Simulation summary

Task: estimate the RPBE//rev-vdW-DF2 result for (CH₃)₃CNH₂* → CH₃C(CH₂)(CH₃)NH₂* + H* on EtCp-precovered Ir(111) (1.9 EtCp/nm²) (slab cell with a surface area of 1.61 nm²) (remark: the clean surface's cell may differ in width).
Answer: energy of the transition state less that on the clean surface, both relative to the gas 0.87 eV

Task: estimate the rev-vdW-DF2 result for the reaction Rh(acac)3* → Rh(acac)2* + acac* on Rh(111) precovered with 1.3 acac per nm² (1.57 nm² cell, acac: acetylacetonate) (remark: this method missed its lab check on clean surfaces' barriers; DFT didn't follow the whole path; the clean surface's value is doubtful; further bonds break past the saddle).
Answer: energy of the transition state less that on the clean surface, both relative to the gas 1.69 eV